Within r2SCAN+rVV10, a free-standing (111) slab of monoclinic (P21/c) HfO2 with 5 cation layers (2 N substituted for 3 O, 1× per 49 Å² surface cell on each side) (remark: not checked against measurements) is found to have an ECoN in cation layer 1 from the surface (mean of both sides) of 5.3, an ECoN in cation layer 2 from the surface (mean of both sides) of 6.6 and an ECoN in cation layer 3 from the surface (mean of both sides) of 6.7.